DFT results

Ti2CaN3 in P-3m1 by r2SCAN with the coupling to phonons -> electronic heat capacity coefficient γel (r2SCAN functional) 7.05 mJ/(mol K²)
YAlGe in Cmcm by r2SCAN with the coupling to phonons -> electronic heat capacity coefficient γel (r2SCAN functional) 2.50 mJ/(mol K²)
InAgLi2 in F-43m by r2SCAN with the coupling to phonons -> electronic heat capacity coefficient γel (r2SCAN functional) 4.11 mJ/(mol K²)
Rh4MgY in P63mc by r2SCAN with the coupling to phonons -> electronic heat capacity coefficient γel (r2SCAN functional) 8.98 mJ/(mol K²)